Compound & Symmetry & System & Theory & Remark & Surface energy per unit area [J/m^2] \\
\hline
rhombohedral RhCo$_{4}$ (10$\bar{1}$1) & R$\bar{3}$m, #166 & 8.8-Å-thick slab & PET-OMat-S (machine-learned potential) & - & 2.33 \\
tetragonal Co$_{2}$Ni (110) & I4/mmm, #139 & 3.4-Å-thick slab & PET-OMat-S (machine-learned potential) & - & 2.46 \\
tetragonal Ca$_{3}$Al$_{2}$O$_{6}$ (101) & I4/mmm, #139 & 7.2-Å-thick slab & SevenNet-0+D3(BJ) (machine-learned potential) & - & 1.23 \\
Ge9C & R3m & (11-20) surface, 7.8 Å film & DFT-LDA & doubtful: it includes the strain energy of another functional's geometry & 1.04 \\
hexagonal La$_{2}$Cu$_{3}$Al (10$\bar{1}$0) & P6$_{3}$/mmc, #194 & 4.8-Å-thick slab & PET-OMat-S (machine-learned potential) & - & 0.76 \\
tetragonal ZrIr$_{2}$ (001) & I4$_{1}$/amd, #141 & 18.5-Å-thick slab & HSE06 hybrid DFT & doubtful: it includes the strain energy of another functional's geometry & 2.71 \\
orthorhombic YbPd$_{2}$Si (010) & Pnma, #62 & 10.3-Å-thick slab & optPBE-vdW & doubtful: it includes the strain energy of another functional's geometry & 1.43 \\
Mg4ZrAg5 & P4/mmm & (110) surface, 9.0 Å film & HSE06 hybrid DFT & doubtful: it includes the strain energy of another functional's geometry & 1.04 \\
monoclinic MnAlB (010) & C2/m, #12 & 8.7-Å-thick slab & r2SCAN+rVV10 & doubtful: it includes the strain energy of another functional's geometry & 2.31 \\
AuCd-type MoPt (110) & - & 8.1-Å-thick slab & DFT-LDA & doubtful: it includes the strain energy of another functional's geometry & 3.22 \\
Sr2MgPt2Sn3 & Cm & (010) surface, 11.1 Å film & HSE06 hybrid DFT & doubtful: it includes the strain energy of another functional's geometry & 0.94 \\
Ca2LaBiO6 & R-3 & (11-20) surface, 6.0 Å film & HSE06 hybrid DFT & - & 0.95 \\
orthorhombic Sr$_{2}$CaIr (010) & Pnma, #62 & 4.8-Å-thick slab & optB88-vdW & doubtful: it includes the strain energy of another functional's geometry & 0.54 \\
orthorhombic W$_{7}$Ag (010) & Cmmm, #65 & 8.9-Å-thick slab & DFT (PBEsol) & - & 3.12 \\
tetragonal Y$_{5}$Au$_{4}$Al (110) & P4/mmm, #123 & 10.1-Å-thick slab & r2SCAN+SOC & - & 1.09 \\
tetragonal MoCuAl$_{4}$ (101) & P4/mmm, #123 & 16.9-Å-thick slab & r2SCAN+SOC & - & 1.42 \\
NiCuAl2 & Fm-3m & (110) surface, 4.1 Å film & PET-OMat-S (machine-learned potential) & - & 1.27 \\
tetragonal Ca$_{4}$FeO$_{5}$ (110) & I4/m, #87 & 10.4-Å-thick slab & DFT (PBEsol) & - & 1.14 \\
monoclinic Ag$_{2}$SbF$_{8}$ (010) & C2/m, #12 & 7.7-Å-thick slab & BEEF-vdW & doubtful: it includes the strain energy of another functional's geometry & 0.15 \\
tetragonal Ta$_{2}$Ni$_{3}$ (100) & P4/nmm, #129 & 9.4-Å-thick slab & TM & doubtful: it includes the strain energy of another functional's geometry & 3.45 \\
monoclinic Ag$_{5}$Al$_{3}$ (100) & C2/m, #12 & 9.2-Å-thick slab & PET-OMat-S (machine-learned potential) & - & 0.70 \\
Sc2Ni6Si & P-3m1 & (0001) surface, 21.2 Å film & DFT-LDA & doubtful: it includes the strain energy of another functional's geometry & 2.05 \\
orthorhombic Sr$_{2}$Cu (010) & Pnma, #62 & 4.3-Å-thick slab & r2SCAN meta-GGA & - & 0.54 \\
cubic ScHfCuGa (110) & F$\bar{4}$3m, #216 & 4.6-Å-thick slab & DFT (PBEsol) & - & 1.54 \\
Y4AsTe3 & I4/mmm & (100) surface, 9.0 Å film & rev-vdW-DF2 & doubtful: it includes the strain energy of another functional's geometry & 0.60 \\
BaLa2O2 & I4/mmm & (101) surface, 8.1 Å film & vdW-DF3-opt1 & doubtful: it includes the strain energy of another functional's geometry & 0.60 \\
orthorhombic Cu$_{2}$SnTe$_{3}$ (010) & Imm2, #44 & 12.9-Å-thick slab & HSE06 hybrid DFT & doubtful: it includes the strain energy of another functional's geometry & 0.23 \\
tetragonal Ag$_{4}$Zn$_{5}$ (100) & I4/mmm, #139 & 8.2-Å-thick slab & PET-OMat-S (machine-learned potential) & - & 0.83 \\
orthorhombic Ti$_{2}$WCo$_{3}$Ge$_{3}$ (010) & Amm2, #38 & 10.5-Å-thick slab & DFT (PBEsol) & - & 2.52 \\
CrMn2Si & P4/mmm & (110) surface, 7.9 Å film & MACE-MPA-0 (machine-learned potential) & - & 1.94 \\
monoclinic Fe$_{2}$Pd$_{8}$Ag (100) & C2/m, #12 & 19.8-Å-thick slab & MACE-MPA-0 (machine-learned potential) & - & 1.75 \\
trigonal PtSbSe (11$\bar{2}$0) & P3m1, #156 & 7.8-Å-thick slab & PET-OMat-S (machine-learned potential) & - & 0.67 \\